Computed values

According to ωB97X-D3(BJ), the gas-phase protolysis SiH(N(CH3)2)3 + N2H4 → Si(N(CH3)2)3(NHNH2) + H2 has a Si-N distance (new bond in the first product) of 1.73 Å, a Si-N Mayer bond order (new bond in the first product) of 1.23, a Hirshfeld charge on the Si in the first product of 0.46 e, a H-H distance (new bond in the second product) of 0.76 Å and a H-H Mayer bond order (new bond in the second product) of 1.00.
According to rev-vdW-DF2//r²SCAN+rVV10, the ligand transfer F* + HBr → Br* + HF, which hands Br to a top Hf atom (originally bonded to 6 F) on HfF4(100) (1.52 nm² cell) (remark: r2SCAN+rVV10 missed its lab check on barriers; a lower path may exist; a more strongly bound state lies off this path) has an overall barrier (largest rise from any state to a later one, desorption included) of 0.77 eV.
At the r²SCAN+rVV10 level, tetragonal HfO2:Ca,Ta (P42/nmc, 6.25% Ca and 12.5% Ta relative to all cations) (0 GPa, Hf26Ta4Ca2O64 quasirandom supercell, single configuration) (remark: not checked against measurements; the tetragonal cell is distorted, and is tetragonal only on average) shows a Hill bulk modulus of 154 GPa and a Hill shear modulus of 53 GPa.
According to r2SCAN, the S-Be pair (S_O–Be_Ga) in β-Ga2O3 (C2/m) (minimum-energy configuration at every charge state) (remark: its two charges lie on unlike sites or axes; not checked against measurements) has a transition level above valence band (+3/+1) of 0.82 eV, a pressure coefficient of the transition level's height above the valence band (+3/+1) of -24 meV/GPa and a pressure coefficient of the transition level's depth below the conduction band (+3/+1) of 69 meV/GPa.